DFT results

## a single Cu adatom on Zn(0001)
r²SCAN+rVV10 results
distance to the nearest Zn atom (at its lowest site): 2.39 Å
height above the clean surface's outermost atom (at its lowest site): 1.92 Å
Bader charge (at its lowest site): -0.16 e
magnitude of its Hirshfeld spin moment (at its lowest site): 0.00 μB
energy in the hcp hollow less that in the fcc hollow: 0.014 eV